Task: estimate the HSE06 (relaxed in HSE06) + transition-state theory with r2SCAN prefactors result for interstitial hydrogen in low-density amorphous InGaZnO$_4$ (5.53 g/cm³) (mean over samples) (remark: a learned potential made the glass; the activation energy is too high, to judge by measurements).
Answer: E$_a$ of defect diffusion in charge state +1, 100–400 °C 1.29 eV